Compound	Space group	Case	Theory	Remark	Top optical phonon [cm-1]
Al₃AsSb₂	No. 44	+2.4% biaxial strain in the (001) plane, other dimensions held	LDA	without LO-TO splitting	326